Calculated properties

r2SCAN gives monoclinic NiLiI₄ in P2/m, #10 (remark: doubtful: it includes the strain energy of another functional's geometry) a ΔH_f of -0.7 eV per atom.